* Mn2VCr3O8 (C2/m): r2SCAN magnetic moment per atom 0.07 μ_B/atom
* ZnN4H8Br2 (C2/m), -1% biaxial strain in the (001) plane: PBEsol mh* (harmonic average over directions) 1.739 m_0, E(ε) − E(0) 0.502 meV/atom, mean in-plane normal stress in the tension-positive convention -0.565 GPa
* Ti (Fm-3m): PBE (remark: doubtful) isotropic aggregate VS 2.833 km s⁻¹, Debye temperature (elastic) 366.5 K [experiment: Ti (phase not stated): transverse speed of sound = 3125 m/s (polycrystal, 293 K, isotropic, unbounded solid); Ti (α, A3, P63/mmc): Debye temperature = 415 K]
* HfNiGe2Si2 (F222): SevenNet-0 (machine-learned potential) V/N 15.6 Å³ per atom
* Mg3ZnO4 (R-3m), -3% biaxial strain in the (0001) plane, other dimensions held: PBE calculated electronic band gap 3.45 eV
* RbPbI2Br (Pmmm): PBEsol+D3(BJ) calculated electronic band gap 1.81 eV
* ordered Zn0.75Cd0.25F2 (Pm-3m): PBE+D3 calculated electronic band gap 3.23 eV
* antiperovskite Sr3SnO (Pm-3m): PBE arithmetic mean of the Voigt and Reuss shear moduli 35.51 GPa, Young's modulus (Voigt–Reuss–Hill average) 83.94 GPa, elastic tensor component C11 86.03 GPa, elastic tensor component C12 22.97 GPa, elastic tensor component C44 38.43 GPa, VRH Poisson's ratio 0.182
* CuInSe2, freestanding sheet: PBE calculated electronic band gap 0.99 eV
* Na2NbOsO6 (R-3): PBE (remark: doubtful: it includes the strain energy of another functional's geometry) formation energy per atom -1.82 eV/atom
* W2S3Se (P-3m1), P-3m1 order with 5% unlike pairs: SevenNet-l3i5 (machine-learned potential) (remark: doubtful: it includes the strain energy of another functional's geometry) total energy minus that of the P-3m1 configuration in which 20% of pairs are unlike 0.325 meV/atom
* HfTa3C4 (Pm-3m), ε_biax = +3% in the (111) plane, all other strains zero: SevenNet-0 (machine-learned potential) E(ε) − E(0) 41.82 meV/atom, mean in-plane normal stress in the tension-positive convention 18.28 GPa